compound  space group  system  method  RPA adsorption energy of S [eV]
(001)-oriented Ag<sub>11</sub>Sb surface  C2/m, no. 12  sites: 1  RPA, on RPBE's structures  0.25